Computed values

| Crystal | Symmetry | Case | Method | Remark | Result |
|---|---|---|---|---|---|
| LiLa2FeO6 | R-3 | Lu substituting for La, 1 in 8 | DFT-HSE06 | not the ground state | calculated widest band gap in the vicinity of the Fermi level 2.677 eV; calculated E_LUMO − E_HOMO 2.677 eV; net spin magnetization integrated over the cell 12 μ_B; maximum site-projected spin moment 2.707 μ_B |
| Sc5Co2Au | Fmmm, No. 69 | - | DFT (LDA) | - | density of electronic states g(E) within roughly 0.4 eV on either side of the Fermi level 1.122 states/eV per atom |
| As2Se3 | P-3m1 | sheet, 3 layers | rVV10 | - | ionization energy 5.4 eV |
| Ta3Nb3As2P4 | Imm2, No. 44 | V_{P}^0 center (site 1 of 4), calculated in a cell of 48 atoms | HSEsol | - | density of electronic states g(E) within roughly 0.4 eV on either side of the Fermi level 0.196 states/eV per atom |
| CsRbK4Br6 | C2/m, No. 12 | - | DFT-HSE06 | doubtful: it includes the strain energy of another functional's geometry | formation energy -1.9 eV per atom |
| V2Sn2S5Se3 | Cm, No. 8 | 2D sheet, number of layers: 2 | rVV10 | - | net spin moment 0.1 μB per atom |
| NbVAl6 | P4/mmm, No. 123 | Vac_{Al}^0 center (next to 8 Al, 2 Nb and 2 V), 32-atom cell, chemical potentials of the pure elements | PET-OMAD-S (machine-learned potential) | - | formation energy E_f 2.1 eV |
| Cs2YbBr4 | I4/mmm, No. 139 | - | DFT-r2SCAN | - | bulk modulus B 18 GPa |